Calculated properties

Task: estimate the MACE-MPA-0+D3(BJ) (machine-learned potential) result for ordered ZnGa1.5Al0.5O4 (space group R-3m).
Answer: lowest optical phonon at the zone centre (negative if imaginary) 120.5 cm⁻¹

Q: What does PET-OMat-S (machine-learned potential) give for Mg4MnSe4Te (space group I-4)?
A: The volume is 28.0 Å³/atom.

Task: estimate the PET-OMat-S (machine-learned potential) result for ordered PbMg0.5Zn1.5S3 (space group Pm).
Answer: lowest optical phonon at the zone centre (negative if imaginary) 31.03 cm⁻¹

Q: What does DFT-LDA give for Zn6MnO8 (space group Fm-3m)?
A: The magnetic moment is 0.20 μB/atom.

Q: What does r2SCAN meta-GGA give for Mn2Fe5In (space group I4/mmm) (on the lattice of Mn2Fe5Al)?
A: The density of states within about 0.2 eV of the Fermi level is 0.622 states/eV per atom, the spin polarisation near the Fermi level is 3.31 % and the largest spin moment on one atom is 2.733 μB.

Task: estimate the HSE06 hybrid DFT result for Co3Si (space group Pm-3m) (spins ferromagnetic).
Answer: magnetic moment 1.28 μB/atom

Q: What does GGA-PBEsol give for CaBi2ZrO6 (space group R3)?
A: The volume is 14.8 Å³/atom.

Task: estimate the GGA-PBEsol result for TiPt3 (space group Pmmn).
Answer: formation energy -0.83 eV/atom

Q: What does r2SCAN0 give for Lu2C2N4O (space group C2/c) (on the lattice of La2C2N4O)?
A: The calculated smallest direct gap is 5.516 eV.

Task: estimate the PET-OMAD-S (machine-learned potential) result for BaYLiTe3 (space group Cmcm).
Answer: formation energy -1.48 eV/atom

Task: estimate the GGA-PBEsol result for KTlRuF6 (space group F-43m).
Answer: volume 16.5 Å³/atom

Q: What does EAM (force field) give for W2Cu5Pt7Ni2 (space group I-42m) (remark: doubtful: it relaxed to a cell whose proportions differ from the given one's by over 8%)?
A: The volume is 13.5 Å³/atom.

Q: What does rVV10 give for C28H20N2O2S2 (space group P21/c)?
A: The lowest optical phonon at the zone centre (negative if imaginary) is 29.78 cm⁻¹.

Task: estimate the r2SCAN+rVV10 result for MoCr4Ga (space group F-43m).
Answer: formation energy 0.20 eV/atom

Q: What does MS-PBEl give for ordered Hf0.2Ti0.8S2 (space group P-3m1) (-3% biaxial strain in the (0001) plane)?
A: The density of states within about 0.4 eV of the Fermi level is 0.145 states/eV per atom.

Task: estimate the r2SCAN meta-GGA result for RuNi3Co2 (space group P3m1).
Answer: formation energy 0.10 eV/atom